Calculated properties

ordered Ga0.75Al0.25As (P-4m2, tetragonal) (+2% (001) biaxial strain, out-of-plane dimension fixed) was studied in PBEsol, where its E_strain equals 8.705 meV/atom and its ⟨σ_∥⟩ (tension positive) equals 2.948 GPa.
Ge4OS3 (Pm, monoclinic) (uniaxial strain ε = -2.4% along [010]) was studied in HSE06@PBE, where its calculated min. direct gap equals 2.074 eV.
BeCo2O3 (Imm2, orthorhombic) (-1% (001) biaxial strain) was studied in PBE, where its mean atomic volume equals 9.6 Å^3/atom.
Pt2Ru2GeSi3 (Pm, monoclinic) was studied in PET-OMat-S (machine-learned potential), where its bulk modulus K equals 184 GPa.
rock-salt zirconium nitride was studied in r²SCAN (remark: without LO-TO splitting), where its top zone-centre optical mode equals 489 cm⁻¹.
ordered GaSe0.75S0.25 (P3m1, trigonal) was studied in r2SCAN+D3(BJ) (remark: doubtful: it includes the strain energy of another functional's geometry), where its formation enthalpy equals -0.71 eV/atom.
Within PBE, Pb2CGe (P3m1, trigonal) (at 2 GPa) is found to have a calculated band gap of 0.00 eV.
ordered ZnS0.5Te0.5 (P3m1, trigonal) (at 0.5 GPa) was studied in LDA (remark: doubtful: the gap is so narrow that the bands may be crossed or inverted), where its calculated band gap equals 0.07 eV. Experimentally, ZnS0.5Te0.5 (alloy) at ambient pressure has a band gap of 2.36 eV.